Relaxed structures from a DFT study of acetic acid adsorbed on fluorinated α-Al2O3(1-102), with 8.2 terminal F and 8.2 bridging F per nm²

They can include metastable forms and reference structures, such as a clean host or a free molecule. Learned potentials proposed many of the starting structures, and made any amorphous part.

A slab (Al60C2F40H4O72), relaxed in r2SCAN+rVV10 with the first 60 atoms held:
178
Lattice="10.7983 0 0 0.6738 11.2722 0 0 0 33" pbc="T T F"
F 8.85 0.266 5
F 0.411 1.904 5.001
F 4.666 2.52 5.001
F 7.024 4.159 5.001
F 0.482 4.775 5.001
F 2.84 6.413 5.001
F 7.095 7.029 5
F 9.453 8.667 5.001
F 2.911 9.284 5.001
F 5.269 10.922 5.001
F 1.98 0.335 6.452
F 6.678 0.714 6.452
F 8.594 2.59 6.452
F 2.493 2.968 6.452
F 4.409 4.844 6.452
F 9.107 5.222 6.452
F 11.023 7.099 6.452
F 4.922 7.477 6.452
F 6.838 9.353 6.452
F 0.738 9.731 6.452
Al 8.525 0.551 6.565
Al 0.829 1.789 6.566
Al 4.34 2.805 6.566
Al 7.442 4.043 6.566
Al 10.954 5.06 6.566
Al 3.258 6.297 6.566
Al 6.769 7.314 6.565
Al 9.871 8.552 6.565
Al 2.585 9.569 6.565
Al 5.686 10.806 6.566
O 10.213 0.896 7.395
O 4.372 1.134 7.395
O 6.029 3.15 7.395
O 10.986 3.389 7.395
O 1.844 5.405 7.395
O 6.801 5.643 7.395
O 8.458 7.659 7.395
O 2.617 7.898 7.395
O 4.273 9.914 7.395
O 9.231 10.152 7.395
Al 2.865 0.33 8.176
Al 6.187 1.45 8.176
Al 9.479 2.585 8.176
Al 2.002 3.704 8.176
Al 5.295 4.839 8.176
Al 8.616 5.959 8.176
Al 1.11 7.094 8.176
Al 4.431 8.213 8.176
Al 7.724 9.348 8.176
Al 11.045 10.468 8.176
O 8.004 1.367 8.489
O 1.796 1.802 8.488
O 3.819 3.622 8.489
O 8.411 4.057 8.489
O 10.433 5.876 8.489
O 4.226 6.311 8.489
O 6.248 8.13 8.489
O 10.84 8.565 8.489
O 2.063 10.385 8.489
O 6.655 10.82 8.489
O 5.488 1.728 9.847
O 5.909 4.41 9.848
O 7.922 6.231 9.85
O 3.726 8.489 9.848
O 8.347 8.921 9.848
O 10.096 2.152 9.855
O 1.308 3.983 9.852
O 1.716 6.671 9.854
O 10.355 10.742 9.858
O 4.149 11.181 9.851
Al 8.586 0.923 10.188
Al 1.113 2.045 10.193
Al 4.408 3.185 10.188
Al 7.726 4.304 10.191
Al 11.014 5.445 10.193
Al 3.533 6.57 10.191
Al 6.833 7.689 10.197
Al 10.152 8.818 10.195
Al 2.653 9.95 10.194
Al 5.966 11.062 10.189
O 7.098 0.09 10.885
O 1.234 0.346 10.93
O 2.916 2.351 10.916
O 7.849 2.597 10.914
O 9.53 4.6 10.912
O 3.66 4.86 10.912
O 5.334 6.851 10.905
O 10.272 7.118 10.93
O 1.158 9.121 10.933
O 6.074 9.354 10.86
Al 3.06 0.645 11.634
Al 6.341 1.75 11.619
Al 9.655 2.894 11.627
Al 2.171 4.028 11.619
Al 5.467 5.155 11.623
Al 8.764 6.289 11.642
Al 1.276 7.419 11.647
Al 4.622 8.528 11.636
Al 7.879 9.651 11.616
Al 11.209 10.774 11.65
O 4.857 0.54 11.988
O 9.458 0.965 11.993
O 0.674 2.796 11.979
O 5.268 3.223 11.967
O 7.275 5.033 11.971
O 1.083 5.482 11.975
O 3.089 7.304 11.977
O 7.678 7.727 11.968
O 9.707 9.583 12.011
O 3.524 9.988 11.973
O 7.149 9.903 13.221
O 6.939 1.327 13.293
O 8.974 3.135 13.345
O 2.768 3.594 13.334
O 4.788 5.392 13.339
O 9.371 5.783 13.327
O 5.181 8.083 13.33
O 2.371 0.894 13.357
O 0.59 7.676 13.365
O 1.021 10.388 13.373
Al 8.7 1.241 13.631
Al 1.316 2.381 13.637
Al 4.59 3.486 13.636
Al 7.869 4.599 13.637
Al 0.384 5.754 13.633
Al 3.736 6.886 13.634
Al 2.874 10.259 13.639
Al 5.562 0.068 13.682
Al 7.058 8.144 13.741
Al 10.165 9.119 13.722
O 10.625 1.593 14.446
O 0.562 4.065 14.427
O 2.209 6.08 14.418
O 8.819 8.186 14.357
O 2.98 8.586 14.434
O 4.733 1.828 14.454
O 6.38 3.803 14.451
O 7.158 6.268 14.453
O 4.653 10.591 14.461
O 9.6 10.907 14.573
Al 11.384 11.162 15.055
Al 3.35 0.921 15.239
Al 9.938 3.171 15.186
Al 2.25 4.417 15.229
Al 5.721 5.422 15.203
Al 8.85 6.629 15.156
Al 1.549 7.695 15.167
Al 4.688 8.911 15.272
F 6.401 0.26 15.428
F 8.249 2.025 15.367
Al 6.358 2.142 15.365
F 2.189 2.382 15.378
F 4.079 4.262 15.388
F 8.777 4.579 15.371
F 10.678 6.442 15.365
F 4.545 6.835 15.369
F 6.421 8.639 15.398
F 11.199 9.14 15.362
F 2.334 11.028 15.436
Al 8.975 10.901 16.434
F 10.091 -0.001 16.686
F 3.732 0.828 16.826
F 10.282 3.036 16.791
F 1.883 4.669 16.809
F 6.059 5.402 16.839
F 1.826 7.546 16.78
F 4.24 9.155 16.828
F 8.787 9.32 16.825
F 6.008 2.704 16.859
O 8.572 6.641 16.892
F 7.73 0.715 17.519
C 8.842 6.087 17.993
H 7.096 5.419 18.068
H 10.793 5.354 18.069
H 10.671 7.074 18.385
O 7.919 5.461 18.629
C 10.191 6.117 18.58
H 10.16 5.878 19.638

A slab (Al60C2F40H4O72), relaxed in r2SCAN+rVV10 with the first 60 atoms held:
178
Lattice="10.7983 0 0 0.6738 11.2722 0 0 0 33" pbc="T T F"
F 8.85 0.266 5
F 0.411 1.904 5.001
F 4.666 2.52 5.001
F 7.024 4.159 5.001
F 0.482 4.775 5.001
F 2.84 6.413 5.001
F 7.095 7.029 5
F 9.453 8.667 5.001
F 2.911 9.284 5.001
F 5.269 10.922 5.001
F 1.98 0.335 6.452
F 6.678 0.714 6.452
F 8.594 2.59 6.452
F 2.493 2.968 6.452
F 4.409 4.844 6.452
F 9.107 5.222 6.452
F 11.023 7.099 6.452
F 4.922 7.477 6.452
F 6.838 9.353 6.452
F 0.738 9.731 6.452
Al 8.525 0.551 6.565
Al 0.829 1.789 6.566
Al 4.34 2.805 6.566
Al 7.442 4.043 6.566
Al 10.954 5.06 6.566
Al 3.258 6.297 6.566
Al 6.769 7.314 6.565
Al 9.871 8.552 6.565
Al 2.585 9.569 6.565
Al 5.686 10.806 6.566
O 10.213 0.896 7.395
O 4.372 1.134 7.395
O 6.029 3.15 7.395
O 10.986 3.389 7.395
O 1.844 5.405 7.395
O 6.801 5.643 7.395
O 8.458 7.659 7.395
O 2.617 7.898 7.395
O 4.273 9.914 7.395
O 9.231 10.152 7.395
Al 2.865 0.33 8.176
Al 6.187 1.45 8.176
Al 9.479 2.585 8.176
Al 2.002 3.704 8.176
Al 5.295 4.839 8.176
Al 8.616 5.959 8.176
Al 1.11 7.094 8.176
Al 4.431 8.213 8.176
Al 7.724 9.348 8.176
Al 11.045 10.468 8.176
O 8.004 1.367 8.489
O 1.796 1.802 8.488
O 3.819 3.622 8.489
O 8.411 4.057 8.489
O 10.433 5.876 8.489
O 4.226 6.311 8.489
O 6.248 8.13 8.489
O 10.84 8.565 8.489
O 2.063 10.385 8.489
O 6.655 10.82 8.489
O 10.091 2.148 9.85
O 1.308 3.98 9.85
O 5.906 4.407 9.848
O 7.92 6.245 9.846
O 1.731 6.67 9.849
O 5.489 1.724 9.852
O 3.744 8.492 9.854
O 8.335 8.923 9.855
O 10.35 10.742 9.855
O 4.151 11.175 9.853
Al 8.588 0.933 10.194
Al 1.103 2.058 10.192
Al 4.402 3.188 10.194
Al 7.72 4.301 10.197
Al 11.019 5.435 10.187
Al 3.547 6.557 10.192
Al 6.836 7.692 10.193
Al 10.151 8.81 10.188
Al 2.654 9.944 10.191
Al 5.969 11.071 10.192
O 7.096 0.091 10.925
O 1.231 0.349 10.921
O 2.909 2.348 10.915
O 7.842 2.59 10.91
O 9.531 4.587 10.86
O 3.656 4.85 10.894
O 5.35 6.86 10.921
O 10.281 7.114 10.9
O 1.162 9.116 10.925
O 6.094 9.368 10.929
Al 3.032 0.649 11.628
Al 6.349 1.774 11.634
Al 9.64 2.918 11.637
Al 2.168 4.032 11.633
Al 5.484 5.143 11.639
Al 8.782 6.256 11.609
Al 1.29 7.394 11.623
Al 4.607 8.526 11.647
Al 7.888 9.65 11.642
Al 11.207 10.79 11.626
O 4.844 0.538 11.978
O 9.45 0.967 11.981
O 0.658 2.8 11.977
O 5.259 3.211 11.982
O 7.287 5.031 11.962
O 1.087 5.487 11.98
O 3.105 7.308 11.977
O 7.717 7.74 11.994
O 9.71 9.557 11.981
O 3.515 9.99 11.98
O 9.393 5.791 13.217
O 2.346 0.897 13.35
O 8.949 3.148 13.332
O 2.736 3.574 13.339
O 4.709 5.369 13.28
O 0.614 7.665 13.34
O 6.919 1.329 13.355
O 5.205 8.106 13.362
O 7.234 9.933 13.366
O 0.995 10.355 13.361
Al 5.444 0.135 13.644
Al 8.741 1.292 13.635
Al 1.278 2.384 13.643
Al 11.1 5.773 13.644
Al 3.732 6.836 13.632
Al 10.339 9.114 13.62
Al 2.825 10.269 13.644
Al 4.569 3.529 13.663
Al 7.948 4.755 13.734
Al 7.069 7.869 13.702
O 7.023 6.24 14.345
O 10.581 1.591 14.442
O 2.201 6.081 14.437
O 2.984 8.578 14.414
O 4.638 10.589 14.436
O 9.594 10.858 14.429
O 4.728 1.794 14.459
O 6.345 3.822 14.482
O 0.529 4.093 14.454
O 8.887 8.361 14.512
Al 8.131 9.978 15.065
Al 9.903 3.196 15.244
Al 2.21 4.417 15.247
Al 1.595 7.661 15.188
Al 4.701 8.883 15.178
Al 11.288 11.205 15.202
Al 3.306 0.919 15.253
Al 6.419 2.183 15.261
Al 5.816 5.421 15.346
F 6.374 0.071 15.444
F 8.255 1.949 15.379
F 2.148 2.376 15.39
F 4.016 4.222 15.383
F 8.735 4.502 15.384
F 4.59 6.844 15.366
F 6.556 8.746 15.371
F 11.206 9.101 15.404
F 2.318 11.006 15.386
F 10.713 6.668 15.47
Al 9.319 7.747 16.29
F 8.079 6.769 16.723
F 8.707 9.445 16.654
F 10.231 0.053 16.793
F 3.667 0.788 16.839
F 10.346 3.018 16.82
F 1.832 4.772 16.811
F 2.118 7.645 16.767
F 4.429 9.146 16.774
F 6.133 2.335 16.862
F 5.931 5.223 16.961
O 10.394 7.714 17.724
H 10.087 4.874 18.349
H 1.702 7.424 18.439
C 10.747 6.828 18.553
H 8.827 5.983 18.919
C 9.879 5.73 19.009
O 1.147 6.854 19.023
H 10.155 5.427 20.016

A slab (Al60C2F40H4O72), relaxed in r2SCAN+rVV10 with the first 60 atoms held:
178
Lattice="10.7983 0 0 0.6738 11.2722 0 0 0 33" pbc="T T F"
F 8.85 0.266 5
F 0.411 1.904 5.001
F 4.666 2.52 5.001
F 7.024 4.159 5.001
F 0.482 4.775 5.001
F 2.84 6.413 5.001
F 7.095 7.029 5
F 9.453 8.667 5.001
F 2.911 9.284 5.001
F 5.269 10.922 5.001
F 1.98 0.335 6.452
F 6.678 0.714 6.452
F 8.594 2.59 6.452
F 2.493 2.968 6.452
F 4.409 4.844 6.452
F 9.107 5.222 6.452
F 11.023 7.099 6.452
F 4.922 7.477 6.452
F 6.838 9.353 6.452
F 0.738 9.731 6.452
Al 8.525 0.551 6.565
Al 0.829 1.789 6.566
Al 4.34 2.805 6.566
Al 7.442 4.043 6.566
Al 10.954 5.06 6.566
Al 3.258 6.297 6.566
Al 6.769 7.314 6.565
Al 9.871 8.552 6.565
Al 2.585 9.569 6.565
Al 5.686 10.806 6.566
O 10.213 0.896 7.395
O 4.372 1.134 7.395
O 6.029 3.15 7.395
O 10.986 3.389 7.395
O 1.844 5.405 7.395
O 6.801 5.643 7.395
O 8.458 7.659 7.395
O 2.617 7.898 7.395
O 4.273 9.914 7.395
O 9.231 10.152 7.395
Al 2.865 0.33 8.176
Al 6.187 1.45 8.176
Al 9.479 2.585 8.176
Al 2.002 3.704 8.176
Al 5.295 4.839 8.176
Al 8.616 5.959 8.176
Al 1.11 7.094 8.176
Al 4.431 8.213 8.176
Al 7.724 9.348 8.176
Al 11.045 10.468 8.176
O 8.004 1.367 8.489
O 1.796 1.802 8.488
O 3.819 3.622 8.489
O 8.411 4.057 8.489
O 10.433 5.876 8.489
O 4.226 6.311 8.489
O 6.248 8.13 8.489
O 10.84 8.565 8.489
O 2.063 10.385 8.489
O 6.655 10.82 8.489
O 5.492 1.736 9.847
O 10.099 2.16 9.849
O 8.336 8.912 9.85
O 10.35 10.744 9.85
O 4.152 11.172 9.848
O 1.314 3.982 9.854
O 5.906 4.412 9.856
O 7.92 6.233 9.855
O 1.722 6.665 9.852
O 3.734 8.488 9.852
Al 8.59 0.926 10.187
Al 1.118 2.047 10.192
Al 4.407 3.182 10.193
Al 7.722 4.3 10.188
Al 11.023 5.434 10.191
Al 3.54 6.562 10.192
Al 6.832 7.697 10.194
Al 10.146 8.822 10.191
Al 2.647 9.953 10.194
Al 5.965 11.066 10.198
O 7.102 0.079 10.863
O 1.226 0.341 10.892
O 2.922 2.351 10.92
O 7.852 2.604 10.903
O 9.53 4.607 10.926
O 3.665 4.858 10.928
O 5.34 6.854 10.923
O 10.274 7.112 10.92
O 1.153 9.112 10.914
O 6.086 9.355 10.909
Al 3.058 0.635 11.639
Al 6.354 1.745 11.616
Al 9.659 2.883 11.624
Al 2.18 4.014 11.648
Al 5.457 5.141 11.642
Al 8.777 6.284 11.623
Al 1.276 7.413 11.626
Al 4.593 8.54 11.631
Al 7.885 9.682 11.638
Al 11.212 10.795 11.633
O 4.861 0.524 11.968
O 9.457 0.977 11.981
O 0.676 2.797 11.977
O 5.29 3.231 12.001
O 7.279 5.049 11.981
O 1.086 5.479 11.977
O 3.086 7.302 11.975
O 7.693 7.732 11.98
O 9.701 9.564 11.979
O 3.504 9.976 11.981
O 6.969 1.282 13.227
O 2.28 0.862 13.277
O 8.981 3.15 13.343
O 0.59 7.658 13.348
O 5.161 8.096 13.349
O 7.195 9.913 13.332
O 0.981 10.337 13.337
O 2.777 3.593 13.361
O 4.803 5.429 13.362
O 9.364 5.849 13.357
Al 8.678 1.26 13.645
Al 1.303 2.326 13.634
Al 7.907 4.594 13.614
Al 0.402 5.756 13.64
Al 3.686 6.904 13.64
Al 6.98 8.066 13.633
Al 10.325 9.149 13.644
Al 5.525 0.245 13.747
Al 4.641 3.356 13.71
Al 2.814 10.297 13.663
O 10.566 1.567 14.441
O 4.601 1.73 14.362
O 0.555 4.065 14.411
O 2.206 6.08 14.432
O 7.163 6.363 14.43
O 8.827 8.35 14.44
O 6.463 3.868 14.523
O 2.97 8.56 14.455
O 4.592 10.587 14.487
O 9.574 10.858 14.469
Al 5.692 5.48 15.047
Al 9.968 3.144 15.201
Al 2.27 4.372 15.181
Al 8.864 6.684 15.159
Al 1.553 7.683 15.249
Al 4.659 8.948 15.264
Al 8.158 9.957 15.264
Al 11.257 11.18 15.262
Al 3.392 0.912 15.36
F 2.16 2.334 15.367
F 4.121 4.235 15.365
F 8.789 4.621 15.386
F 10.683 6.497 15.385
F 4.604 6.843 15.43
F 6.493 8.707 15.379
F 11.193 9.135 15.386
F 2.268 10.986 15.379
F 6.988 11.256 15.398
F 8.287 2.208 15.518
Al 6.924 3.286 16.326
F 6.229 4.997 16.646
F 10.238 0.235 16.833
F 5.709 2.292 16.769
F 10.45 3.148 16.78
F 1.993 4.65 16.771
F 8.513 6.73 16.797
F 1.9 7.547 16.838
F 8.616 9.667 16.813
F 4.366 9.091 16.864
F 3.509 0.721 16.973
O 7.947 3.439 17.762
H 8.829 5.631 17.991
C 8.817 3.805 18.587
O 9.212 5.026 18.677
H 9.821 2.016 18.956
C 9.392 2.835 19.537
H 8.584 2.416 20.139
H 10.143 3.298 20.168

A slab (Al60F40O70), relaxed in r2SCAN+rVV10 with the first 60 atoms held:
170
Lattice="10.7983 0 0 0.6738 11.2722 0 0 0 29" pbc="T T F"
F 8.85 0.266 5
F 0.411 1.904 5.001
F 4.666 2.52 5.001
F 7.024 4.159 5.001
F 0.482 4.775 5.001
F 2.84 6.413 5.001
F 7.095 7.029 5
F 9.453 8.667 5.001
F 2.911 9.284 5.001
F 5.269 10.922 5.001
F 1.98 0.335 6.452
F 6.678 0.714 6.452
F 8.594 2.59 6.452
F 2.493 2.968 6.452
F 4.409 4.844 6.452
F 9.107 5.222 6.452
F 11.023 7.099 6.452
F 4.922 7.477 6.452
F 6.838 9.353 6.452
F 0.738 9.731 6.452
Al 8.525 0.551 6.565
Al 0.829 1.789 6.566
Al 4.34 2.805 6.566
Al 7.442 4.043 6.566
Al 10.954 5.06 6.566
Al 3.258 6.297 6.566
Al 6.769 7.314 6.565
Al 9.871 8.552 6.565
Al 2.585 9.569 6.565
Al 5.686 10.806 6.566
O 10.213 0.896 7.395
O 4.372 1.134 7.395
O 6.029 3.15 7.395
O 10.986 3.389 7.395
O 1.844 5.405 7.395
O 6.801 5.643 7.395
O 8.458 7.659 7.395
O 2.617 7.898 7.395
O 4.273 9.914 7.395
O 9.231 10.152 7.395
Al 2.865 0.33 8.176
Al 6.187 1.45 8.176
Al 9.479 2.585 8.176
Al 2.002 3.704 8.176
Al 5.295 4.839 8.176
Al 8.616 5.959 8.176
Al 1.11 7.094 8.176
Al 4.431 8.213 8.176
Al 7.724 9.348 8.176
Al 11.045 10.468 8.176
O 8.004 1.367 8.489
O 1.796 1.802 8.488
O 3.819 3.622 8.489
O 8.411 4.057 8.489
O 10.433 5.876 8.489
O 4.226 6.311 8.489
O 6.248 8.13 8.489
O 10.84 8.565 8.489
O 2.063 10.385 8.489
O 6.655 10.82 8.489
O 5.489 1.729 9.846
O 5.91 4.409 9.845
O 7.922 6.232 9.848
O 3.724 8.489 9.849
O 8.35 8.921 9.848
O 10.094 2.15 9.86
O 1.306 3.98 9.852
O 1.716 6.672 9.854
O 10.356 10.744 9.862
O 4.147 11.182 9.852
Al 8.586 0.925 10.191
Al 1.111 2.046 10.194
Al 4.409 3.184 10.188
Al 7.724 4.297 10.186
Al 11.019 5.442 10.192
Al 3.533 6.57 10.19
Al 6.83 7.692 10.197
Al 10.156 8.82 10.197
Al 2.652 9.952 10.196
Al 5.965 11.063 10.19
O 7.099 0.09 10.88
O 1.231 0.349 10.932
O 2.914 2.352 10.918
O 7.851 2.598 10.918
O 9.53 4.6 10.912
O 3.658 4.858 10.903
O 5.333 6.851 10.9
O 10.276 7.118 10.93
O 1.158 9.121 10.938
O 6.073 9.352 10.858
Al 3.058 0.648 11.639
Al 6.34 1.749 11.621
Al 9.653 2.891 11.639
Al 2.178 4.023 11.622
Al 5.458 5.156 11.618
Al 8.764 6.286 11.617
Al 1.279 7.419 11.649
Al 4.618 8.527 11.636
Al 7.884 9.655 11.613
Al 11.208 10.78 11.657
O 4.855 0.541 11.985
O 9.455 0.969 12.014
O 0.67 2.802 11.987
O 5.269 3.226 11.967
O 7.274 5.032 11.962
O 1.094 5.48 11.971
O 3.09 7.302 11.983
O 7.683 7.724 11.965
O 9.711 9.586 12.019
O 3.521 9.988 11.973
O 7.15 9.908 13.213
O 6.947 1.323 13.28
O 2.763 3.603 13.341
O 4.783 5.39 13.322
O 9.399 5.773 13.302
O 5.185 8.081 13.323
O 2.361 0.899 13.356
O 8.969 3.153 13.368
O 0.588 7.658 13.379
O 1.02 10.384 13.382
Al 1.313 2.391 13.649
Al 4.59 3.508 13.643
Al 7.818 4.557 13.614
Al 0.438 5.743 13.634
Al 3.752 6.879 13.644
Al 2.883 10.258 13.644
Al 5.563 0.077 13.684
Al 8.693 1.237 13.668
Al 7.041 8.16 13.73
Al 10.189 9.125 13.729
O 8.818 8.192 14.344
O 10.611 1.599 14.45
O 4.716 1.854 14.444
O 0.557 4.076 14.448
O 2.198 6.077 14.439
O 7.171 6.269 14.42
O 2.993 8.581 14.438
O 4.644 10.592 14.45
O 6.376 3.804 14.468
O 9.613 10.888 14.623
Al 8.896 6.56 14.913
Al 11.403 11.179 15.065
Al 3.355 0.931 15.236
Al 9.925 3.192 15.214
Al 1.577 7.702 15.202
Al 2.254 4.414 15.277
Al 5.76 5.416 15.288
Al 4.691 8.925 15.291
F 6.313 0.269 15.389
F 8.223 2.045 15.372
Al 6.332 2.121 15.41
F 2.184 2.387 15.381
F 4.094 4.291 15.409
F 8.801 4.684 15.419
F 10.593 6.469 15.438
F 4.567 6.824 15.374
F 6.425 8.644 15.392
F 11.218 9.123 15.364
F 2.344 11.031 15.436
Al 9.096 10.736 16.505
F 10.831 11.205 16.725
F 3.741 0.83 16.818
F 10.276 2.957 16.794
F 1.883 4.661 16.842
F 6.34 5.502 16.82
F 1.873 7.532 16.797
F 8.896 9.138 16.83
F 4.236 9.182 16.836
F 5.958 2.719 16.877
F 7.688 0.582 17.439
